DFT results

DD-RSH-CAM predicts that Ba3Ta2O8 [R-3m] has a computed energy band gap of 7.68 eV. r²SCAN gives ordered Ge₀.₅Si₀.₅O₂ [Cmmm, No. 65] a ΔEf of -2.37 eV per atom. PBEsol gives Al₄N₃P [Pmm2, No. 25] (remark: without LO-TO splitting) a highest optical phonon frequency at Γ of 674 cm-1. HSE06 predicts that MoOBr₂I₂ [C2/m, No. 12] has a near-Fermi-level density of states (DOS, window half-width ≈ 0.2 eV) of 0.137 states/eV per atom. HSE06 gives Pt₂Ni₂CuRu₃ [Fmmm, No. 69] ((001) plane strained biaxially by -1%) a near-Fermi-level density of states (DOS, window half-width ≈ 0.2 eV) of 0.709 states/eV per atom, a total energy per atom referenced to zero strain of 2.840 meV/atom and a mean in-plane stress σ∥ (positive = tensile) of -3.856 GPa. LDA gives WCoP [P-62m, No. 189] a near-Fermi-level density of states (DOS, window half-width ≈ 0.2 eV) of 0.645 states/eV per atom. SCAN predicts that Mg2RuZn [Imm2] has a near-Fermi-level density of states (DOS, window half-width ≈ 0.2 eV) of 0.465 states/eV per atom and a mean carrier speed at the Fermi energy of 4.772 10⁵ m/s. TM predicts that YScIn2N4 [P4mm] has a ΔEf of -0.89 eV per atom. r2SCAN+SOC gives V₂CuPd₅ [I4/mmm, No. 139] a V/N of 14.0 A^3/atom. PBEsol predicts that Pd3NaAg2O6 [P2/m] has a minimum optical phonon frequency ω_min at the Γ point (imaginary modes negative) of 90.39 cm-1. HSE06 predicts that AgGa₃ [P4/mmm, No. 123] (remark: doubtful: it includes the strain energy of another functional's geometry) has a ΔEf of 0.07 eV per atom. PBEsol gives BaSrMgB₂S₆ [Cm, No. 8] ((100) plane strained biaxially by -1%) a computed direct band gap of 1.563 eV. r²SCAN predicts that Cd3ZnSe4 [P-4m2] (remark: without LO-TO splitting) has a highest optical phonon frequency at Γ of 210 cm-1. BEEF-vdW predicts that Heusler YPd₂Sn has a minimum optical phonon frequency ω_min at the Γ point (imaginary modes negative) of 71.31 cm-1. r²SCAN predicts that Ba4AsSbBr2 [P2/m] has a V/N of 40.9 A^3/atom. HSE06 predicts that RuCoPbO6 [P312] (at 6 GPa) has a maximum local spin moment of 1.763 μ_B. HSE06 predicts that ordered Ga₀.₆₂₅In₀.₃₇₅N [P3m1, No. 156] has a computed energy band gap of 1.44 eV. PBEsol predicts that Ba4PI4Br [C2/m] (+1.6% biaxial strain in the (100) plane, other dimensions held) has a minimum optical phonon frequency ω_min at the Γ point (imaginary modes negative) of 16.65 cm-1, a direction-averaged optical dielectric constant of 4.173 and a directionally averaged long-wavelength refractive index of 2.043. PET-OMAD-S (machine-learned potential) predicts that CaAuCu [Imm2, No. 44] has a V/N of 19.6 A^3/atom. N12 predicts that ordered In₀.₅Al₀.₅P₀.₅As₀.₅ [P3m1, No. 156] (-3% uniaxial strain parallel to [1-100]) has a total energy per atom referenced to zero strain of 6.931 meV/atom and a uniaxial stress (+ tensile, − compressive) of -3.067 GPa. AM05 gives Sc₂NiSb [Amm2, No. 38] (at the lattice parameters of Sc₂NiAs) a computed energy band gap of 0.00 eV. rVV10 predicts that ordered Zr₂PSe₁.₅S₀.₅ [Pm, No. 6] (-0.75% uniaxial strain parallel to [100]) has a V/N of 22.4 A^3/atom. HSEsol predicts that YScCu2Ga2 [P-3m1] (at 6 GPa) has a near-Fermi-level density of states (DOS, window half-width ≈ 0.2 eV) of 0.308 states/eV per atom. B1WC predicts that Zr₄Rh₄BiSb₃ [P-43m, No. 215] (remark: doubtful: it includes the strain energy of another functional's geometry) has an energy relative to the composition-weighted average of ZrRhSb and ZrRhBi in their F-43m forms of 1.659 meV/atom.